First-principles data

When Zn2TiSnO6 (R3) is calculated with r²SCAN0, the theoretical smallest direct gap is 5.721 eV.